SCAN gives Zr2PtCo3Si2Ge2 (Pmm2) (superlattice period 1 + 1) (remark: doubtful: it includes the strain energy of another functional's geometry) an energy of formation of -0.76 eV/atom.